DFT results

Crystal & Space group & Method & Volume [Å³/atom] \\
\hline
In$_7$P$_2$AsSb$_4$ & No. 160 & DFT (PBEsol) & 31.0 \\